When Cd8PS5Te2 (P-42m) (far pair) is calculated with MACE-MPA-0+D3(BJ) (machine-learned potential), the E(pair) − E(isolated defects) is 0.190 eV.
We ran r²SCAN on YCd7Se8 (P4/mmm) (far pair) (remark: doubtful) and found that its E(pair) − E(isolated defects) is 0.815 eV.
We ran OFR2 on Be3Cd12As2Se13 (No. 1) (small pair separation) (remark: doubtful: it includes the strain energy of another functional's geometry) and found that its E(pair) − E(isolated defects) is -0.973 eV.
When Zr10Mo10B2C13 (No. 1) (mid pair) is calculated with GGA-PBEsol (remark: doubtful: the cells may differ in a second way, such as a distortion that only some of them made, so their differences needn't come from the stated change), the E(pair) − E(isolated defects) is 0.289 eV.
We ran r2SCAN+D3(BJ) on Pd7PtGe4Si4 (No. 42) (mid pair) (remark: doubtful: it includes the strain energy of another functional's geometry) and found that its E(pair) − E(isolated defects) is 0.011 eV.
We ran vdW-DF2 on Na7PbLi8S8 (Cm) (far pair) (remark: doubtful: it includes the strain energy of another functional's geometry) and found that its E(pair) − E(isolated defects) is -0.224 eV.
We ran HSE on Zn2Au10Ga9Sb9 (P31m) (close pair) (remark: doubtful: it includes the strain energy of another functional's geometry) and found that its E(pair) − E(isolated defects) is -0.129 eV.
When Rb2I2Cl11F (No. 8) (long dopant–dopant distance) is calculated with HSE (remark: doubtful: it includes the strain energy of another functional's geometry), the E(pair) − E(isolated defects) is -0.077 eV.
When Mg9La16Y2 (No. 12) (small pair separation) is calculated with WC (remark: doubtful: it includes the strain energy of another functional's geometry), the E(pair) − E(isolated defects) is -0.006 eV.
When Zn15CdS10Te6 (No. 8) (small pair separation) is calculated with r²SCAN, the E(pair) − E(isolated defects) is -0.016 eV.
When Ni2B2ClF9 (No. 1) (small pair separation) is calculated with vdW-DF-cx (remark: not the ground state; doubtful: it includes the strain energy of another functional's geometry), the E(pair) − E(isolated defects) is 0.655 eV.
We ran SCAN+rVV10 on In2Ga6AsSe7 (No. 1) (mid pair) (remark: doubtful: it includes the strain energy of another functional's geometry) and found that its E(pair) − E(isolated defects) is -0.089 eV.
When Ti2Cu2Al11Ga (No. 12) (mid pair) is calculated with HSE (remark: doubtful: it includes the strain energy of another functional's geometry), the E(pair) − E(isolated defects) is 0.064 eV.
When Ag7HgAl4 (No. 1) (small pair separation) is calculated with MACE-MPA-0 (machine-learned potential), the E(pair) − E(isolated defects) is 0.052 eV.
We ran r2SCAN+SOC on Ag9PdCu6 (No. 12) (long dopant–dopant distance) (remark: doubtful: it includes the strain energy of another functional's geometry) and found that its E(pair) − E(isolated defects) is -0.008 eV.
When Y7AuO12 (C2/c) (far pair) is calculated with HSE (remark: doubtful: the cells may be in different spin or electronic states, so their differences needn't come from the stated change), the E(pair) − E(isolated defects) is 0.006 eV.